Computed values

rhombohedral LaAcB<sub>4</sub>C<sub>2</sub> [R-3m] | r2SCAN | energy of formation: -0.45 eV per atom
rhombohedral Ac<sub>2</sub>MgHfO<sub>6</sub> [R-3] | PBE0 | calculated band gap: 7.08 eV
triclinic MgZn<sub>2</sub>In<sub>4</sub>Al<sub>3</sub>SnSbN<sub>12</sub> [P1] | G0W0 with spin-orbit coupling | calculated band gap: 1.95 eV
orthorhombic Pt<sub>3</sub>InSn<sub>5</sub> [Imm2] | r2SCAN | volume: 22.4 Å³ per atom
monoclinic LiGdSi<sub>2</sub>N<sub>4</sub> [Pc] | r2SCAN | bulk modulus: 141 GPa
U3Hf5C8 [C2/m] | r2SCAN | energy of formation: -0.74 eV per atom
SrCaBN2Cl [Pnma] | r2SCAN | energy of formation: -1.74 eV per atom
tetragonal Nb<sub>4</sub>CoGa [P4/mcc], (001) surface plane, no spin | r2SCAN | surface energy: 2.62 J/m²
tetragonal CdIn<sub>2</sub>SnP<sub>4</sub> [I-4] | r2SCAN+rVV10 | energy of formation: -0.25 eV per atom
orthorhombic Tl<sub>2</sub>SiO<sub>5</sub> [Pnnm], (010) surface plane | r2SCAN | surface energy: 0.65 J/m²
triclinic Zr<sub>6</sub>RuO [P-1], (110) surface plane | r2SCAN | work function: 3.17 eV
BaYCuTe3 [Cmcm] | r2SCAN | net moment: 0.00 μB per atom